Computed values

PBEsol gives Al2CTe (R3m) a B_0 of 67 GPa.
MACE-MPA-0 (machine-learned potential) gives CoRu (P2/m) a B_0 of 246 GPa.
SevenNet-0 (machine-learned potential) predicts that GeCSi3 (Cm) has a B_0 of 88 GPa.
PET-OMat-S (machine-learned potential) gives AlNiPtAs (Pmn2_1) a B_0 of 131 GPa.
Stillinger-Weber (force field) predicts that Cd12S9Te2Se (P31m) has a B_0 of 57 GPa.
r2SCAN gives NbAu3Se4 (P-43m) a B_0 of 34 GPa.
PET-OMAD-S (machine-learned potential) predicts that Y2HfB6 (R-3m) has a B_0 of 180 GPa.
PBEsol predicts that zinc-blende SiGe (F-43m) has a B_0 of 77 GPa.
PET-OMAD-S (machine-learned potential) gives GaAlIn3Sc2YN8 (Cm) a B_0 of 184 GPa.
PET-OMat-S (machine-learned potential) gives Sn2SiGe (Imm2) a B_0 of 49 GPa.
PBEsol predicts that Mg4K4SbAs3 (I4mm) has a B_0 of 27 GPa.
MACE-MPA-0 (machine-learned potential) gives Co3NiSi2 (Pm) a B_0 of 225 GPa.